Formula	Symmetry	Case	Functional	Remark	Highest PBEsol on-site magnetic moment [μB]
intermetallic Tm2In	P63/mmc	compare: mixture	DFT-PBEsol	4f moments left out	0.00